Simulation summary

Within LDA, a slab cut parallel to the (010) plane of In5Ge (approximately 8 Å thick, with Ga on the outermost In sites) is found to have a work function of 4.39 eV.
Within PBEsol, the (110) surface of Ti5Ni3 (P4/mmm) (6.3 Å film) is found to have a work function of 3.94 eV.
Within PBEsol, the (101) face of SmB2C2 (P4/mbm) (7.6 Å thin film) is found to have a work function of 3.19 eV.
In the lab, Au (Fm-3m) shows a work function of 5.1 eV (photoelectric). Within rev-vdW-DF2, the (0001) face of gold (Au) (R-3m) (4.8 Å thin film) (remark: doubtful) is found to have a work function of 5.88 eV.